B at the coincidence interface of Ru(0001) with two sheets of graphene, substituting for Ru 1.7 Å from the interface plane, one solute atom per 0.82 nm², matched at 13:16 surface cells, rotated by 13.9°, graphene strained by -1% and -1% by r2SCAN+rVV10 (remark: not checked against measurements; an idealized interface, with no sites tried inside the graphene) → segregation energy from an interstitial site in bulk Ru (negative if bound) -0.65 eV